[mBEEF] ZnSiN2 (I-42d), +2% biaxial strain in the (110) plane: calculated smallest direct gap = 3.783 eV